[r2SCAN meta-GGA] 4H-SiC in P63mc, vanadium (V, which isn't a vacancy) on Si's site next to a vacancy of Si, on the hexagonal site of Si and the quasi-cubic site of Si, net spin 0 μB at charge +1 and 1 μB at charge 0, in a metastable form at charge +1 (remark: the same atoms are lower as another defect; the spin is unsure; may be a broken-symmetry spin state; one charge would lose its carrier to a band): mass-weighted displacement ΔQ between the charge states (+1/0) = 0.58 amu^½ Å, largest displacement of an atom between the charge states (+1/0) = 0.05 Å
[HISS] rutile O₂Sn in P4₂/mnm, substitutional sulfur impurity at the oxygen site, total magnetic moment 1 μB for q = +1 and 0 μB for q = 0 (remark: one charge is never the lowest (negative U)): mass-weighted displacement ΔQ between the charge states (+1/0) = 2.88 amu^½ Å, largest displacement of an atom between the charge states (+1/0) = 0.29 Å
[DD-r2SCAN] baddeleyite-type HfO₂, pair made of a substitutional scandium impurity at the hafnium site and interstitial copper, total magnetic moment 1 μB for q = +1 and 0 μB for q = 0: mass-weighted displacement ΔQ between the charge states (+1/0) = 5.41 amu^½ Å, largest displacement of an atom between the charge states (+1/0) = 0.57 Å
[HSE06 hybrid DFT] interstitial H close to the interface of HfO₂ on the Ga-terminated (001) surface of GaAs, 0.7 Å into the amorphous HfO2 from interface 2, the lower cation-terminated (001) face of GaAs against HfO2, bonded to 1 O at charge +1, bonded to 1 O at charge -1 (remark: one site in one model; one charge is only metastable; the H stays a proton, with its electrons on the stack's own atoms; this method missed its lab check; includes rebonding): mass-weighted displacement ΔQ between the charge states (+1/-1) = 19.8 amu^½ Å
[HISS] GaInO₄Zn in P2/m, pair made of a substitutional aluminum impurity at the zinc site and a vacancy on the zinc sublattice, cation-ordered cell, M = 1 μB at charge +2, M = 0 μB at charge +1 (remark: one charge is never the lowest (negative U)): mass-weighted displacement ΔQ between the charge states (+2/+1) = 3.10 amu^½ Å, largest displacement of an atom between the charge states (+2/+1) = 0.26 Å
[HISS] BN in F4̄3m, nitrogen antisite on the boron site, total magnetic moment 1 μB for q = +1 and 0 μB for q = 0: mass-weighted displacement ΔQ between the charge states (+1/0) = 0.98 amu^½ Å, largest displacement of an atom between the charge states (+1/0) = 0.23 Å
[HSE06 hybrid DFT] diamond cubic Si in Fd-3m, Al on Si's site next to interstitial C, net spin 1 μB at charge 0 and 0 μB at charge -1, in a metastable form at charge -1: mass-weighted displacement ΔQ between the charge states (0/-1) = 0.89 amu^½ Å, largest displacement of an atom between the charge states (0/-1) = 0.08 Å
[HISS] β-N₄Si₃ in P6₃/m, pair made of a substitutional aluminum impurity at the silicon site and a substitutional carbon impurity at the silicon site, total magnetization (μB): 1 for q = 0, 0 for q = -1, metastable minimum for q = -1: mass-weighted displacement ΔQ between the charge states (0/-1) = 1.19 amu^½ Å, largest displacement of an atom between the charge states (0/-1) = 0.14 Å
[HISS] alpha-OSn in P4/nmm, vacancy on the oxygen sublattice, total magnetic moment 0 μB for q = +2 and 1 μB for q = +1 (remark: one charge is never the lowest (negative U)): mass-weighted displacement ΔQ between the charge states (+2/+1) = 4.93 amu^½ Å, largest displacement of an atom between the charge states (+2/+1) = 0.28 Å
[r2SCAN meta-GGA] zinc blende AlAs, vacancy on the aluminum sublattice, total magnetic moment 3 μB for q = 0 and 2 μB for q = -1 (remark: the spin is unsure): mass-weighted displacement ΔQ between the charge states (0/-1) = 3.20 amu^½ Å, largest displacement of an atom between the charge states (0/-1) = 0.19 Å
[DD-r2SCAN] alpha-quartz O₂Si, pair made of a substitutional carbon impurity at the oxygen site and a substitutional phosphorus impurity at the silicon site, total magnetic moment 1 μB for q = 0 and 0 μB for q = -1: mass-weighted displacement ΔQ between the charge states (0/-1) = 1.83 amu^½ Å, largest displacement of an atom between the charge states (0/-1) = 0.17 Å
[r2SCAN meta-GGA] α-Al₂O₃ in R3̄c, pair made of a substitutional silicon impurity at the aluminum site and interstitial hydrogen, total magnetization (μB): 1 for q = -1, 0 for q = -2, metastable minimum for q = -1 (remark: it has rearranged away from the named sites): mass-weighted displacement ΔQ between the charge states (-1/-2) = 2.14 amu^½ Å, largest displacement of an atom between the charge states (-1/-2) = 0.29 Å
[HSE06 hybrid DFT] an In vacancy near the interface of HfO2 on In-terminated InAs(001), 0.2 Å into the InAs from interface 2, the lower cation-terminated (001) face of InAs against HfO2, at a site bonded to 2 As + 3 O (remark: one site in one model; one charge is only metastable; includes a wider rearrangement of the stack; the defect moves or rebonds away from this site; not converged with the cell's size; this method missed its lab check; includes rebonding): mass-weighted displacement ΔQ between the charge states (+1/-1) = 64.7 amu^½ Å
[HSE06 hybrid DFT] oxygen vacancy near the Al₂O₃/Si(001) interface, Si(001)/a-Al₂O₃, lower interface (#2), 2.3 Å into the Al₂O₃, bonded to 3 Al (remark: one site in one model; one charge is only metastable; the glass itself may hold the carrier; includes a wider rearrangement of the stack; this method missed its lab check; includes rebonding): mass-weighted displacement ΔQ between the charge states (+1/0) = 14.7 amu^½ Å
[HISS] w-AlN, pair made of a substitutional zinc impurity at the aluminum site and a vacancy on the nitrogen sublattice, total magnetic moment 0 μB for q = +2 and 1 μB for q = +1: mass-weighted displacement ΔQ between the charge states (+2/+1) = 2.87 amu^½ Å, largest displacement of an atom between the charge states (+2/+1) = 0.30 Å
[r2SCAN meta-GGA] zircon-type HfO₄Si, substitutional nickel impurity at the hafnium site, total magnetic moment 3 μB for q = +1 and 2 μB for q = 0 (remark: the spin is unsure): mass-weighted displacement ΔQ between the charge states (+1/0) = 1.66 amu^½ Å, largest displacement of an atom between the charge states (+1/0) = 0.10 Å
[DD-r2SCAN] beta-Ga₂O₃, pair made of a substitutional nitrogen impurity at the oxygen site and a vacancy on the oxygen sublattice, on O bonded to 4 Ga at 2.01 Å on average and O bonded to 3 Ga at 1.87 Å on average, magnetization 1 μB per cell at charge +2 and 0 μB per cell at charge +1, not the lowest-energy form at charge +1: mass-weighted displacement ΔQ between the charge states (+2/+1) = 2.23 amu^½ Å, largest displacement of an atom between the charge states (+2/+1) = 0.19 Å
[DD-r2SCAN] diamond-cubic Ge in Fd-3m, Bi on Ge's site next to C on Ge's site, net spin 1 μB at charge 0 and 0 μB at charge -1: mass-weighted displacement ΔQ between the charge states (0/-1) = 1.80 amu^½ Å, largest displacement of an atom between the charge states (0/-1) = 0.25 Å
[HSE06 hybrid DFT] hexagonal GaN, pair made of a substitutional calcium impurity at the gallium site and a substitutional phosphorus impurity at the nitrogen site, total magnetization (μB): 1 for q = +2, 0 for q = +1, metastable minimum for q = +2 (remark: it has rearranged away from the named sites; one charge is never the lowest (negative U)): mass-weighted displacement ΔQ between the charge states (+2/+1) = 2.21 amu^½ Å, largest displacement of an atom between the charge states (+2/+1) = 0.18 Å
[HSE06 hybrid DFT] N₂OSi₂ in Cmc2₁, substitutional germanium impurity at the silicon site, total magnetic moment 0 μB for q = 0 and 1 μB for q = -1 (remark: one charge is never the lowest (negative U)): mass-weighted displacement ΔQ between the charge states (0/-1) = 3.82 amu^½ Å, largest displacement of an atom between the charge states (0/-1) = 0.58 Å
[HSE06 hybrid DFT] monoclinic O₂Zr, substitutional silver impurity at the zirconium site, total magnetic moment 0 μB for q = +1 and 1 μB for q = 0 (remark: the same atoms are lower as another defect; the spin is unsure; one charge is never the lowest (negative U)): mass-weighted displacement ΔQ between the charge states (+1/0) = 3.82 amu^½ Å, largest displacement of an atom between the charge states (+1/0) = 0.65 Å
[DD-r2SCAN] CaF2 in Fm-3m, O on F's site, net spin 0 μB at charge +1 and 1 μB at charge 0: mass-weighted displacement ΔQ between the charge states (+1/0) = 5.82 amu^½ Å, largest displacement of an atom between the charge states (+1/0) = 1.01 Å
[r2SCAN meta-GGA] zinc blende GaP, substitutional tin impurity at the phosphorus site, total magnetic moment 1 μB for q = 0 and 0 μB for q = -1: mass-weighted displacement ΔQ between the charge states (0/-1) = 1.68 amu^½ Å, largest displacement of an atom between the charge states (0/-1) = 0.09 Å
[HISS] cubic SZn, vacancy on the zinc sublattice, total magnetic moment 1 μB for q = +1 and 0 μB for q = 0: mass-weighted displacement ΔQ between the charge states (+1/0) = 3.70 amu^½ Å, largest displacement of an atom between the charge states (+1/0) = 0.30 Å
[HISS] ceria (CeO₂) in Fm3̄m, substitutional scandium impurity at the cerium site, total magnetic moment 1 μB for q = 0 and 0 μB for q = -1: mass-weighted displacement ΔQ between the charge states (0/-1) = 4.09 amu^½ Å, largest displacement of an atom between the charge states (0/-1) = 0.34 Å
[r2SCAN meta-GGA] cubic O₃Y₂ in Ia3̄, substitutional antimony impurity at the yttrium site, at the Y site with 6 O neighbors (average distance 2.28 Å), spin moment 0 μB in the -2 charge state and 1 μB in the -3 charge state (remark: it has rearranged away from the named sites; one charge is never the lowest (negative U); one charge would lose its carrier to a band): mass-weighted displacement ΔQ between the charge states (-2/-3) = 8.88 amu^½ Å, largest displacement of an atom between the charge states (-2/-3) = 0.74 Å
[DD-r2SCAN] rutile O₂Ti, substitutional nickel impurity at the titanium site, total magnetic moment 2 μB for q = +2 and 1 μB for q = +1 (remark: the same atoms are lower as another defect; the spin is unsure; one charge is never the lowest (negative U); depends on the cell's size): mass-weighted displacement ΔQ between the charge states (+2/+1) = 3.10 amu^½ Å, largest displacement of an atom between the charge states (+2/+1) = 0.20 Å
[r2SCAN meta-GGA] hexagonal La₂O₃ in P3̄m1, substitutional chromium impurity at the lanthanum site, total magnetic moment 1 μB for q = +4 and 0 μB for q = +3 (remark: one charge would lose its carrier to a band): mass-weighted displacement ΔQ between the charge states (+4/+3) = 2.79 amu^½ Å, largest displacement of an atom between the charge states (+4/+3) = 0.16 Å
[HSE06 hybrid DFT] interstitial H near the interface of amorphous Al2O3 on β-Ga2O3(-201), 4.3 Å into the β-Ga2O3 from interface 1, bonded to 1 O at charge +1, bonded to 2 Ga at charge -1 (remark: one site in one model; one charge is only metastable; this method missed its lab check; includes rebonding): mass-weighted displacement ΔQ between the charge states (+1/-1) = 5.7 amu^½ Å
[HSE06 hybrid DFT] O vacancy near the interface of ZrO₂ on SiO₂ on Si(001), 0.4 Å inside a-SiO₂, from interface 3, the second interface of SiO₂ with ZrO₂, site with 1 Si + 2 Zr neighbours (remark: one site in one model; a metastable level; not converged with the cell's size; this method missed its lab check; includes rebonding): mass-weighted displacement ΔQ between the charge states (+2/+1) = 6.5 amu^½ Å
[r2SCAN meta-GGA] zinc blende AsGa in F4̄3m, pair made of a substitutional nitrogen impurity at the arsenic site and interstitial hydrogen, total magnetization (μB): 1 for q = 0, 0 for q = -1, metastable minimum for q = -1 (remark: one charge would lose its carrier to a band): mass-weighted displacement ΔQ between the charge states (0/-1) = 3.01 amu^½ Å, largest displacement of an atom between the charge states (0/-1) = 0.30 Å
[HSE06 hybrid DFT] O vacancy near the interface of SiO₂ with the polar basal-plane faces of 4H-SiC, model 3, 5.3 Å from interface 1 on the amorphous SiO₂ side, Si-face (0001) 4H-SiC/SiO₂ interface, bonded to 2 Si atoms (remark: one site in one model; not converged with the cell's size; this method missed its lab check; includes rebonding): mass-weighted displacement ΔQ between the charge states (+2/0) = 18.4 amu^½ Å